Ni2Te3 in R-3c by r²SCAN => reflectance at a wavelength of 450 nm 55 %, reflectance at a wavelength of 550 nm 61 %, reflectance at a wavelength of 633 nm 67 %, reflectance at a wavelength of 650 nm 67 %
GaPO3S in P1 by r2SCAN with spin–orbit coupling => energy separation of the spin-split valence bands 0.00 meV, conduction-electron spin splitting 0.00 meV
C26H22CuN8O12 in P-1 by r2SCAN+rVV10 => energy above hull (E_hull) 236 meV/atom, cohesive energy of the solid 5.10 eV atom⁻¹, ρ 1.76 g/cc
Sr2(OH)2IBr in Cm by r²SCAN => ΔE(VB1–VB2) 0.27 eV
Ba2NF in Fd-3m by r2SCAN with spin–orbit coupling => energy separation of the spin-split valence bands 0.00 meV, valence-band linear Rashba/Dresselhaus spin-splitting coefficient 0.00 eV Å, conduction-electron spin splitting 0.00 meV, conduction-band spin-splitting coefficient α 0.00 eV Å
ScZr2Pd in I4/mmm by r²SCAN => Fermi-level density of states 1.03 per eV per atom
orthorhombic perovskite NaFeF3 by r2SCAN+U => electron effective mass 0.56 m₀
BiInTe in Pnma by GW (G₀W₀@r2SCAN) => calculated band gap 1.0 eV
TlAgPu2Cl8 in P2/m by r2SCAN+rVV10 => calculated band gap 1.1 eV
TlBaPuCl6 in P-31c by r2SCAN+rVV10 => average volume per atom 34 Å^3/atom
CsRb2VCl6 in P21/m by r2SCAN+U+rVV10 => nearest-neighbour V–Cl distance 2.38 Å, nearest-neighbour Rb–Cl distance 3.20 Å, nearest-neighbour Cs–Cl distance 3.31 Å
La2V3Si4 in P21/c by r²SCAN => La-site V_zz 15.8 ×10²¹ V/m², EFG asymmetry parameter η at the La site 0.37, modulus of the lanthanum nuclear quadrupole coupling e²Qq/h 78.6 MHz, frequency of the uppermost La NQR line 16.6 MHz